{"formula": "Pd2Si (palladium silicide)", "sg": "P-62m, no. 189", "case": "randomly distributed substitutional Si on Pd sites, 5.8 per 100 lattice sites, or 9% of the Pd sites", "xc": "r2SCAN on PBEsol geometries", "remark": "many defects may have changed form on relaxing; a cell changed shape, which a film might not allow", "approximate Si share of the projected DOS at the Fermi level [%]": 21, "approximate Pd share of the projected DOS at the Fermi level [%]": 79}
{"formula": "amorphous Ti54B36N10", "case": "melt-quenched", "xc": "r2SCAN on PBEsol geometries", "remark": "some light atoms bonded to each other; a learned potential made the glass", "approximate Ti share of the PDOS at E_F [%]": 93, "approximate B share of the PDOS at E_F [%]": 6, "approximate N share of the PDOS at E_F [%]": 1}
{"formula": "Al3Zr (zirconium trialuminide)", "sg": "Pm-3m, no. 221", "case": "randomly distributed Al vacancies, 5.8 per 100 lattice sites, or 8% of the Al sites", "xc": "r2SCAN on PBEsol geometries", "approximate Zr share of the projected DOS at the Fermi level [%]": 75, "approximate Al share of the projected DOS at the Fermi level [%]": 25}
{"formula": "IrAl", "sg": "Pm-3m, no. 221", "case": "chemical (antisite) disorder, long-range order parameter 0.51, where 1 is ordered and 0 random", "xc": "r2SCAN on PBEsol geometries", "remark": "the lattice partly rebuilt itself on relaxing; a cell changed shape, which a film might not allow; not fully relaxed", "approximate Ir share of the projected DOS at the Fermi level [%]": 96, "approximate Al share of the projected DOS at the Fermi level [%]": 4}
{"formula": "CoSi2 (cobalt disilicide)", "sg": "Fm-3m, no. 225", "case": "random distribution of interstitial hydrogen, 5.8 per 100 lattice sites", "xc": "r2SCAN on PBEsol geometries", "approximate Co share of the projected DOS at the Fermi level [%]": 78, "approximate Si share of the projected DOS at the Fermi level [%]": 22, "approximate H share of the projected DOS at the Fermi level [%]": 0.0}
{"formula": "RuAl (ruthenium aluminide)", "sg": "Pm-3m, no. 221", "case": "randomly distributed Ru vacancies, 6.1 per 100 lattice sites, or 12% of the Ru sites", "xc": "r2SCAN on PBEsol geometries", "approximate Ru share of the projected DOS at the Fermi level [%]": 100, "approximate Al share of the projected DOS at the Fermi level [%]": 0.0}
{"formula": "MoSi2 (molybdenum disilicide)", "sg": "I4/mmm, no. 139", "case": "random distribution of interstitial hydrogen, 3.2 per 100 lattice sites", "xc": "r2SCAN on PBEsol geometries", "approximate Mo share of the projected DOS at the Fermi level [%]": 81, "approximate Si share of the projected DOS at the Fermi level [%]": 19, "approximate H share of the projected DOS at the Fermi level [%]": 0.0}
{"formula": "HfN", "sg": "Fm-3m", "case": "randomly placed Ta atoms on Hf sites, 2.9 per 100 lattice sites, or 6% of the Hf sites", "xc": "r2SCAN on PBEsol geometries", "approximate Hf share of the projected DOS at the Fermi level [%]": 74, "approximate N share of the projected DOS at the Fermi level [%]": 17, "approximate Ta share of the projected DOS at the Fermi level [%]": 9}
{"formula": "Ru2Al3", "sg": "I4/mmm", "case": "randomly placed Ru vacancies, 3.0 per 100 lattice sites, or 8% of the Ru sites", "xc": "r2SCAN on PBEsol geometries", "approximate Al share of the projected DOS at the Fermi level [%]": 10, "approximate Ru share of the projected DOS at the Fermi level [%]": 90}
{"formula": "NiSi", "sg": "Pnma", "case": "randomly placed interstitial C atoms, 12.0 per 100 lattice sites, begun on the site that a DFT search chose", "xc": "r2SCAN on PBEsol geometries", "remark": "the interstitials may not be on their most stable site; a cell changed shape, which a film might not allow; not fully relaxed", "approximate Ni share of the projected DOS at the Fermi level [%]": 79, "approximate Si share of the projected DOS at the Fermi level [%]": 15, "approximate C share of the projected DOS at the Fermi level [%]": 6}
{"formula": "RhSi (rhodium silicide)", "sg": "Pnma, no. 62", "case": "random distribution of interstitial oxygen, 6.0 per 100 lattice sites", "xc": "r2SCAN on PBEsol geometries", "remark": "many defects may have changed form on relaxing", "approximate Si share of the projected DOS at the Fermi level [%]": 11, "approximate Rh share of the projected DOS at the Fermi level [%]": 86, "approximate O share of the projected DOS at the Fermi level [%]": 2}
{"formula": "a-Al4Ca", "case": "melt-quenched", "xc": "r2SCAN on PBEsol geometries", "remark": "a learned potential made the glass", "approximate Al share of the PDOS at E_F [%]": 70, "approximate Ca share of the PDOS at E_F [%]": 30}
{"formula": "Al3Ti (titanium trialuminide)", "sg": "I4/mmm, no. 139", "case": "randomly distributed Al vacancies, D022 structure, 6.2 per 100 lattice sites, or 8% of the Al sites", "xc": "r2SCAN on PBEsol geometries", "approximate Ti share of the projected DOS at the Fermi level [%]": 87, "approximate Al share of the projected DOS at the Fermi level [%]": 13}
{"formula": "NiAl (nickel monoaluminide)", "sg": "Pm-3m, no. 221", "case": "randomly distributed Ni vacancies, 11.8 per 100 lattice sites, or 24% of the Ni sites", "xc": "r2SCAN on PBEsol geometries", "approximate Ni share of the projected DOS at the Fermi level [%]": 87, "approximate Al share of the projected DOS at the Fermi level [%]": 13}
{"formula": "a-Co20Si80", "case": "melt-quenched", "xc": "r2SCAN on PBEsol geometries", "remark": "not fully relaxed; a learned potential made the glass", "approximate Co share of the PDOS at E_F [%]": 61, "approximate Si share of the PDOS at E_F [%]": 39}